First-principles data

## monoclinic CsK3Bi2O5 (cesium potassium bismuth oxide) in Cm
r2SCAN + SOC results
VB spin splitting: 15 meV
linear-in-k valence-band spin-splitting parameter: 0.11 eV Å
spin-splitting energy ΔE (CB): 190 meV

## cubic Rb2AgPbF6 (rubidium silver lead fluoride) in Fm-3m
DFT-r2SCAN results
N(E_F) with SOC: 0.15 per eV per atom

## monoclinic Y3Ni2Ge4 (yttrium nickel germanide) in C2/m
DFT-r2SCAN results
plasma frequency: 3.03 eV
√⟨v_F²⟩: 4.27 ×10⁵ m/s
ρλ: 24.3 ×10⁻¹⁶ Ω m²
minimum unscreened plasma frequency: 2.13 eV
largest principal value of ω_p: 3.42 eV
figure of merit ρλ along the optimal transport axis: 19.0 ×10⁻¹⁶ Ω m²

## monoclinic PdPtSi2 (palladium platinum silicide) in P21/m
DFT-r2SCAN results
average imaginary part of the interband relative permittivity (800–2500 nm): 17